| Compound | Symmetry | Theory | Theoretical band gap [eV] |
|---|---|---|---|
| SnTh3N | Pm-3m | r2SCAN | 0.00 |
| LiC2O2 | I-4 | DD-r2SCANH | 5.21 |
| K2SrBe2H8 | R-3m | HSE06 | 5.53 |
| TaRh2RbO6 | R-3 | HSE06 | 3.58 |